Computed values

Crystal & Symmetry & Case & Method & Specific surface energy [J/m2] \\
\hline
(10$\bar{1}$0) rhombohedral FeGa surface & R$\bar{3}$m, rhombohedral & - & DFT-r2SCAN & 1.6 \\
(100) orthorhombic BaCaSn surface & Pnma, orthorhombic & - & DFT-r2SCAN & 0.6 \\
(21$\bar{3}$1) hexagonal Sc$_{6}$Te$_{2}$Se surface & P$\bar{6}$2m, hexagonal & - & DFT-r2SCAN & 1.1 \\
(012) monoclinic ordered LiTe$_{0.5}$S$_{1.5}$ surface & P2$_{1}$/c, monoclinic & - & r²SCAN+rVV10 & 0.3 \\
(10$\bar{1}$) monoclinic K$_{3}$Ca$_{2}$SbO$_{6}$ surface & C2/m, monoclinic & - & DFT-r2SCAN & 0.6 \\
Sb3AsTe3 & R3m & (10-14) surface & DFT-r2SCAN & 0.3 \\
(100) tetragonal ZnBeGe$_{2}$N$_{4}$ surface & I$\bar{4}$2m, tetragonal & - & DFT-r2SCAN & 2.4 \\
(21$\bar{3}$0) hexagonal YCo$_{3}$Ni$_{2}$ surface & P6/mmm, hexagonal & - & DFT-r2SCAN & 2.0 \\